{"formula": "the gas-phase reaction WCl5(NMe2) → WCl4(NMe2) + Cl", "xc": "PBE0-D3(BJ)", "bond dissociation energy at 298 K (as an enthalpy) [kJ mol⁻¹]": 221.6, "ΔS of reaction at T = 298 K and p = 1 bar [J/(mol K)]": 145}
{"formula": "gadolinium-doped HfO2 in the polar Pca2_1 phase, Gd on 6.25% of cation sites with compensating V_O on 1.56% of O sites", "case": "σ = 0, single SQS configuration, Hf30Gd2O63", "xc": "DFT (LDA)", "remark": "not checked against measurements", "mean high-frequency relative permittivity": 5.11}